Simulation summary

A neutral Au$_\text{Pd}$ center in YPdAuIn [F-43m] (cell size N$_{atoms}$ = 32) was studied in DFT-PBEsol, where its density of states within about 0.4 eV of the Fermi energy equals 0.481 states/eV per atom.
The (11-20) surface of InAl3As3Sb [R3m] (4.2 Å film) was studied in DFT-PBEsol, where its calculated direct gap E$_g$,dir equals 1.752 eV.
Within DFT (r2SCAN), Cu$_2$ZnAl$_2$ [Pmmn] is found to have a density of states within about 0.4 eV of the Fermi energy of 0.249 states/eV per atom.
Within HSE12s, Cu$_2$InSe$_2$S(010) surface [Cc] (d$_{slab}$ = 17.6 Å) is found to have an electron work function of 6.17 eV.